Task: estimate the GGA-PBEsol result for V2W (C2/m).
Answer: density of states N(E) averaged over approximately E_F ± 0.4 eV 1.131 states/eV per atom and ω_max(Γ) of the simulation cell 311.0 cm⁻¹

Q: What does r²SCAN give for Rb₂CsIrO₆ (Fm3̄m, no. 225)?
A: The cell volume per atom is 20.5 Å³/atom.

Q: What does DD-PBE0 give for YBiO₂I₂ (P4mm, no. 99) (+3% biaxial strain in (001), no Poisson relaxation)?
A: The calculated minimum direct energy gap is 3.082 eV.

Q: What does r²SCAN give for ordered In₀.₈Al₀.₂As₀.₆Sb₀.₄ (R3m, no. 160) (biaxially strained by +1.5% in the (0001) plane) (remark: without LO-TO splitting)?
A: The maximum zone-center phonon frequency (no LO-TO splitting) is 315 cm⁻¹.